First-principles data

- HgTeS3 [Pnma]: r2SCAN+rVV10 net magnetization 0.00 μ_B/atom
- CePd6Sb [Fm-3m]: DFT (r2SCAN) (remark: the magnetic order is undecided) net magnetization 0.07 μ_B/atom
- Sr3FeMoO7 [I4mm]: r2SCAN+U net magnetization 0.00 μ_B/atom
- Sr2MnO3F [P4/nmm]: r2SCAN+rVV10 net magnetization 0.00 μ_B/atom
- Ca2Fe5O10 [C2/m]: r2SCAN+U+rVV10 (remark: the magnetic order is undecided) net magnetization 0.00 μ_B/atom
- NiAcO3 [Pm-3m]: DFT (r2SCAN) net magnetization 0.20 μ_B/atom
- NaMnZr2F11 [C2/m]: DFT-PBE net magnetization 0.00 μ_B/atom
- NiBe3 [P4/mmm]: DFT (r2SCAN) net magnetization 0.00 μ_B/atom
- VMn [Cmmm]: DFT (r2SCAN) net magnetization 0.00 μ_B/atom
- silver thiogallate (AgGaS2) [P-4m2]: hybrid DFT (HSE06) net magnetization 0.00 μ_B/atom
- RaLaMn2O6 [P4/mmm]: DFT (r2SCAN) net magnetization 0.70 μ_B/atom
- AgF [R-3m]: DFT (r2SCAN) net magnetization 0.00 μ_B/atom
- Tl2MnO4 [Fd-3m]: r2SCAN+U net magnetization 0.00 μ_B/atom
- Mn7O12 [C2/m]: DFT-PBE net magnetization 0.26 μ_B/atom
- ScIBr [P-1]: r2SCAN+rVV10 net magnetization 0.00 μ_B/atom
- Li5Ni6Cu9 [R-3m]: DFT (r2SCAN) net magnetization 0.00 μ_B/atom